Computed values

Within HSE06, MgGa$_2$Se$_4$ [P$\bar{4}$2m] (remark: doubtful) is found to have an orientationally averaged effective hole mass (harmonic average) of 0.769 m_0.

Li$_4$CuNCl$_2$ [Immm] was studied in BEEF-vdW, where its orientationally averaged effective hole mass (harmonic average) equals 1.226 m_0.

Within r2SCAN+D4, ordered In$_{0.25}$Al$_{0.25}$Ga$_{0.5}$Sb [Amm2] is found to have an orientationally averaged effective hole mass (harmonic average) of 0.087 m_0.

Within r2SCAN, Ag2GaBSe4 [I-4] (remark: doubtful) is found to have an orientationally averaged effective hole mass (harmonic average) of 0.713 m_0.

Within r2SCAN+D3(BJ), AsBr₆CsLi₂ [R3̄] (remark: doubtful) is found to have an orientationally averaged effective hole mass (harmonic average) of 2.454 m_0.

CdBeSSe [P3m1] was studied in r2SCAN+D3(BJ), where its orientationally averaged effective hole mass (harmonic average) equals 0.543 m_0.

Within SOGGA, RbIrS2 [R-3m] is found to have an orientationally averaged effective hole mass (harmonic average) of 0.785 m_0, a shear modulus (VRH average) of 44.85 GPa, a modulus of elasticity (Hill average) of 113.2 GPa, an elastic constant C$_{11}$ of 186.6 GPa and an elastic constant C$_{12}$ of 55.52 GPa.

LiTaOsSn [F-43m] was studied in MS0, where its orientationally averaged effective hole mass (harmonic average) equals 0.475 m_0.

ScTlSe2 [P63/mmc] was studied in optB88-vdW, where its orientationally averaged effective hole mass (harmonic average) equals 0.262 m_0.

Within PBEsol, Rb2HfBrI5 [I4mm] (remark: doubtful) is found to have an orientationally averaged effective hole mass (harmonic average) of 0.681 m_0.

Within mBEEF, Rb$_5$KSOTe [P4mm] (remark: doubtful) is found to have an orientationally averaged effective hole mass (harmonic average) of 2.539 m_0.

RbBaSbCl$_6$ [P312] was studied in LDA (remark: doubtful: it relaxed to a cell whose proportions differ from the given one's by over 8%), where its orientationally averaged effective hole mass (harmonic average) equals 1.384 m_0, its shear modulus (VRH average) equals 4.48 GPa, its modulus of elasticity (Hill average) equals 12.44 GPa, its elastic constant C$_{11}$ equals 34.60 GPa and its elastic constant C$_{12}$ equals 24.61 GPa.

Within r2SCAN+D3(BJ), Zn4SeS3Br4 [P1] is found to have an orientationally averaged effective hole mass (harmonic average) of 0.963 m_0.

Within r2SCAN+D3(BJ), LaSe2Cl2 [C2/m] (remark: doubtful: the gap is so narrow that the bands may be inverted) is found to have an orientationally averaged effective hole mass (harmonic average) of 5.415 m_0.

NaLi$_2$Bi [R3m] was studied in r2SCAN (remark: doubtful), where its orientationally averaged effective hole mass (harmonic average) equals 0.202 m_0.

Within SCAN+rVV10, CsGaSe2 [C2/c] is found to have an orientationally averaged effective hole mass (harmonic average) of 1.294 m_0.

ordered Mg$_{0.5}$Zn$_{0.5}$BeS$_2$ [P$\bar{4}$2m] was studied in PBEsol, where its orientationally averaged effective hole mass (harmonic average) equals 0.507 m_0, its shear modulus (VRH average) equals 37.40 GPa, its modulus of elasticity (Hill average) equals 97.12 GPa, its elastic constant C$_{11}$ equals 109.7 GPa, its elastic constant C$_{12}$ equals 62.09 GPa and its elastic constant C$_{13}$ equals 63.61 GPa.

Within SCAN, Na$_2$BaSiTe$_4$ [I$\bar{4}$2m] is found to have an orientationally averaged effective hole mass (harmonic average) of 0.730 m_0.

Within PBEsol+D3(BJ), ordered CaCu$_2$Te$_{1.5}$Se$_{0.5}$ [Cm] is found to have an orientationally averaged effective hole mass (harmonic average) of 0.209 m_0.

RbInSbH [P3m1] was studied in WC, where its orientationally averaged effective hole mass (harmonic average) equals 0.124 m_0.

LuCu$_2$GaS$_4$ [I$\bar{4}$] was studied in PBEsol (remark: doubtful), where its orientationally averaged effective hole mass (harmonic average) equals 1.323 m_0.

Within PBEsol, RbYLuF$_7$ [Amm2] (remark: doubtful) is found to have an orientationally averaged effective hole mass (harmonic average) of 5.779 m_0.

ordered In$_{0.5}$Ga$_{1.5}$S$_2$Te [Cm] was studied in r2SCAN (remark: doubtful), where its orientationally averaged effective hole mass (harmonic average) equals 1.944 m_0.

Cs2SnS2O8 [R-3m] was studied in PBEsol, where its orientationally averaged effective hole mass (harmonic average) equals 2.022 m_0, its shear modulus (VRH average) equals 11.96 GPa, its modulus of elasticity (Hill average) equals 31.57 GPa, its elastic constant C$_{11}$ equals 56.87 GPa and its elastic constant C$_{12}$ equals 36.63 GPa.